crystal, symmetry, functional, remark, excess enthalpy over a mechanical mixture of P3221 SiO2 and P3221 GeO2 [meV per atom]
Si2GeO6, C2, r2SCAN+D3(BJ), doubtful: it includes the strain energy of another functional's geometry, 9.557